Y4CoSi2 (Pnma) by DFT (r2SCAN) → ΔE_f -0.54 eV atom⁻¹
YMoN3 (Cc) by r2SCANh → atomic volume 19.5 Å³/atom
Fe2SiO4 (C2/m) by DFT (r2SCAN) → ΔE_f -1.68 eV atom⁻¹; vs measured: Fe2SiO4 (fayalite, Pnma): formation enthalpy -1479.9 kJ/mol (298 K)
MgFe2Ni3Sb3 (I-4m2) by DFT (r2SCAN) → D_calc 7.32 g cm⁻³, ΔE vs. competing phases 57 meV/atom, cohesion energy 3.83 eV atom⁻¹, total density of states (TDOS) at E_F 0.25 per eV per atom